DFT results

amorphous SiO2 with 4.1 OH per nm², N atom (in C8H18MoN2; bonded to C and Mo; one of 2 alike) of the adsorbed product of the step O-H* + O-Mo(NtBu)2(NMe2)* → (O)2Mo(NtBu)2* + HNMe2 (earlier: Mo(NtBu)2(NMe2)2 binds at O-H and loses NMe2 as HNMe2), coverage 0.69 per nm² by HSE06 ΔSCF on r²SCAN+rVV10 geometries (remark: its lab check passed, but had no case like this; one small patch, and a learned potential made the glass; the surface is metastable, as it has a lower form; the product may have lower forms) -> BE(N 1s) relative to E_vac of the surface prior to adsorption (single-line experimental calibration) 403.34 eV
(0001) surface of β-Si3N4 with NH2 and NH coverages of 6.0 and 6.0 nm⁻², surface N atom (bonded to 2 H and Si, and to Ga of the adsorbate; donating 2 H bonds to N; 0.1 Å below the adsorbate-free surface's top heavy atom) beside intact adsorbed GaCl3, coverage 0.67 per nm² by HSE06 ΔSCF on r²SCAN+rVV10 geometries (remark: its lab check passed, but had no case like this) -> BE(N 1s) relative to E_vac of the surface prior to adsorption (single-line experimental calibration) 403.12 eV, N 1s core-level shift with respect to the substrate line 2.68 eV